DFT results

crystal, functional, remark, acceptor depth [eV]
"magnesium-doped AlN with a dopant concentration of 10^16.2 cm⁻³, annealed at 1250 °C after growth at 1250 °C, an anion share of 1 and a hydrogen partial pressure of 10^0 bar", VASP (PBEsol with hybrid band edges), "hydrogen from H2 or its compound with the anion, whichever gives it the lower chemical potential", 1.22
"lithium-doped Cu2O with a dopant concentration of 10^19.6 cm⁻³, annealed at 900 °C after growth at 990 °C, an anion share of 0.45 and a hydrogen partial pressure of 10^0 bar", HSE06 with PBEsol spin-orbit and vibrational shifts, "hydrogen from H2 or its compound with the anion, whichever gives it the lower chemical potential", 0.145
"GaN with 25% AlN, doped with 10^16 cm⁻³ Mg, grown at 1050 °C with anion share 1", VASP (PBEsol with hybrid band edges), -, 0.702
"lithium-doped ZnO with a dopant concentration of 10^17.8 cm⁻³, annealed at 1000 °C after growth at 1050 °C, an anion share of 0.97 and a hydrogen partial pressure of 10^0 bar", VASP (PBEsol with hybrid band edges), "hydrogen from H2 or its compound with the anion, whichever gives it the lower chemical potential", 0.400